The reaction O-H* + AlMe3 → O-AlMe2* + CH4 (first ligand exchange) on amorphous Al₂O₃ surface bearing 7.2 OH groups per nm² (surface cell area 1.11 nm²) was studied in r2SCAN+rVV10 (remark: one patch of a glass that a learned potential made), where its R(H-C) in the transition-state geometry, new bond equals 1.40 Å, its R(Al-O) in the transition-state geometry, new bond equals 3.13 Å, its R(O-H) in the transition-state geometry, bond broken equals 1.27 Å, its R(Al-C) in the transition-state geometry, bond broken equals 2.11 Å and its lower bound on the TS imaginary frequency equals 1046 cm^-1. The reaction O-H* + AlMe3 → O-AlMe2* + CH4 (first ligand exchange) on La₂O₃ (0001) (hexagonal, hydroxylated, 10.0 OH/nm²) (surface cell area 1.20 nm²) was studied in r2SCAN+rVV10, where its R(H-C) in the transition-state geometry, new bond equals 1.74 Å, its R(Al-O) in the transition-state geometry, new bond equals 1.89 Å, its R(O-H) in the transition-state geometry, bond broken equals 1.03 Å, its R(Al-C) in the transition-state geometry, bond broken equals 2.37 Å and its lower bound on the TS imaginary frequency equals 217 cm^-1.